DFT results

Calculations on a Nb atom (in Cl3Nb; bonded to 3 Cl, and to 4 Si and 3 Co of the surface) of reacted NbCl5 (split into Cl3Nb (on Co and Si) and 2 × Cl (on Si)) on CoSi<sub>2</sub>(111) (bare, Si-Co-Si termination) (coverage 0.91 per nm²) with r2SCAN on r2SCAN+rVV10 geometries (remark: other products may be lower) yield a ground-state q<sub>Bader</sub>(Nb) of 1.51 e, a net Bader charge of the core-ionized niobium atom, core-hole charge included of 0.99 e and a Bader electrons gained by the adsorbate upon core-hole creation (overestimates the charge transfer) of 1.44.

Calculations on interstitial Nb in a-SiN:H with 20 at.% H (charge +2, mean over cells' lowest sites) with DFT (r2SCAN) (remark: the glass is a bond-switching model) yield a Bader effective charge of Nb, positive for electron loss of 2.02 e and a total spin moment M<sub>tot</sub> of 1 μ_B.

Calculations on single Nb atom on S-deficient freestanding monolayer 1T-TiS<sub>2</sub>, one S atom removed from the top surface (where it lands from below) with r2SCAN+rVV10 yield a Bader effective charge of Nb, positive for electron loss of 0.99 e, a minimum Nb–S separation of 2.30 Å and a minimum Nb–Ti separation of 2.84 Å.

Calculations on Nb migration by the vacancy mechanism in TiB2 in P6/mmm (on Ti's site, paired with a vacancy of Ti) with DFT (r2SCAN) yield a QTAIM (Bader) net atomic charge of Nb at the saddle point of 1.32 e, a transition-state niobium magnetic moment of 0 μ_B, a transition-state relaxation volume of 6.2 Å³, a d<sub>min</sub>(Nb-B) at the TS of 2.14 Å and a d<sub>min</sub>(Nb-Ti) at the TS of 2.68 Å.